Computed values

Q: What does r2SCAN give for MgGeS3 [Pnma]?
A: The formation energy is -0.65 eV per atom.

Task: estimate the PBEsol result for CaBiF6 [P-3].
Answer: volume 21.7 Å³ per atom

Task: estimate the PBEsol result for trigonal N₄Ta₂VW [P3m1] (-3.6% biaxial strain parallel to (0001)).
Answer: computed band gap 0.00 eV

Task: estimate the PBEsol result for tetragonal Te₄V₅ [I4/m].
Answer: density of states within about 0.2 eV of the Fermi level 0.685 states/eV per atom, spin polarisation near the Fermi level -3.15 % and largest spin moment on one atom 0.102 μB

Q: What does HSE06 give for monoclinic CuNiPd₂Sn₄ [C2/m] (uniaxial strain ∥ [001]: -1.2%)?
A: The density of states within about 0.2 eV of the Fermi level is 0.306 states/eV per atom, the energy relative to the unstrained cell is 0.589 meV/atom and the uniaxial stress, positive in tension is -0.706 GPa.

Q: What does PET-OMAD-S (machine-learned potential) give for orthorhombic In₃Ta₅ [Cmmm]?
A: The bulk modulus is 159 GPa.

Task: estimate the HSE06 result for orthorhombic As₂GaIn₄P₃ [Imm2].
Answer: lattice constant a 4.150 Å, lattice constant b 20.84 Å, lattice constant c 5.869 Å, density 5.049 g/cm³, mean distance to the nearest neighbour 2.499 Å and shortest distance from Ga to its first shell of neighbours 2.378 Å

Q: What does vdW-DF-cx give for hexagonal RuSc₆Te₂ [P-62m] (remark: doubtful: the cells may differ in a second way, such as a distortion that only some of them made, so their differences needn't come from the stated change)?
A: The density of states within about 0.2 eV of the Fermi level is 1.051 states/eV per atom.

Task: estimate the r2SCAN result for tetragonal Ge₂O₆SnZr [P4/mmm].
Answer: volume 13.4 Å³ per atom

Q: What does MS0 give for hexagonal Co₃Ir₃W₂ [P-6m2]?
A: The net magnetic moment is 0.47 μB per atom.

Task: estimate the r2SCAN result for KCrTeO6 [P312] (at 5 GPa).
Answer: volume 13.4 Å³ per atom

Task: estimate the r²SCAN+rVV10 result for rhombohedral Cr₂HfN₅Ti₂ [R3m] (+0.8% biaxial strain parallel to (0001)).
Answer: net magnetic moment 0.53 μB per atom